Calculated properties

amorphous HfO2 surface at a coverage of 6.7 OH per nm², F atom (bonded to 2 Hf of the surface) of reacted F2 (split into 2 × F (on Hf)), adsorbed at a surface density of 0.84 × 10¹⁴ per cm² by HSE06 ΔSCF on r2SCAN+rVV10 geometries (remark: not checked against measurements; one small patch, and a learned potential made the glass; other products may be lower) -> chemical shift ΔEb of the fluorine 1s binding energy relative to fluorine bonded to fluorine in F2 vapour -7.41 eV
CH3-terminated α-cristobalite SiO2(101) (4.9 Si-CH3/nm²), F atom (bonded to Si of the surface) of reacted F2 (split into CH3F (with CH3 from the slab, with no bond to the surface) and F (on Si)), adsorbed at a surface density of 0.61 × 10¹⁴ per cm² by PBEsol ΔSCF on r2SCAN+rVV10 geometries (remark: not checked against measurements; other products may be lower) -> chemical shift ΔEb of the fluorine 1s binding energy relative to fluorine bonded to fluorine in F2 vapour -5.27 eV
alpha-Al2O3, F–Ge complex (F(O)–Ge(Al)), charge 0, atom: F with 3 Al at 1.79 to 2.08 Å, 1 O at 2.26 Å and 1 Ge at 2.33 Å, part of the defect by r2SCAN ΔSCF (remark: such values missed their lab check, which had only other elements) -> F 1s binding energy minus that of fluorine substituting for oxygen in charge state +1 -1.33 eV, initial-state F 1s binding-energy shift with respect to the F_O defect with charge +1 -1.33 eV, final-state component of the F 1s CLS (vs. F_O with q = +1) 0.00 eV
bare (0001)-oriented ruthenium surface, F atom (bonded to S, and to Ru of the surface; one of 2 alike) of intact adsorbed SF4, adsorbed at a surface density of 0.99 × 10¹⁴ per cm² by r2SCAN ΔSCF on r2SCAN+rVV10 geometries (remark: not checked against measurements; at best metastable, as a reacted form is lower) -> F 1s BE shift (adsorbate-free surface's work function added, ref. S-bound F in SF4 gas, 1.66 Å from its non-H neighbor) -3.93 eV, initial-state part of the F 1s shift (relative to F bonded to S in gaseous SF4, 1.66 Å from its heavy neighbour, after adding the adsorbate-free surface's work function) -0.15 eV, final-state (screening) part of the F 1s shift (relative to F bonded to S in gaseous SF4, 1.66 Å from its heavy neighbour, after adding the adsorbate-free surface's work function) -3.78 eV
bare Si(100) p(2×2) surface with tilted dimers, F atom (bonded to Si; one of 2 alike) of intact adsorbed SiF2, adsorbed at a surface density of 0.85 × 10¹⁴ per cm² by PBEsol ΔSCF on r2SCAN+rVV10 geometries (remark: not checked against measurements) -> chemical shift ΔEb of the fluorine 1s binding energy relative to fluorine bonded to silicon in SiF2 vapour -2.30 eV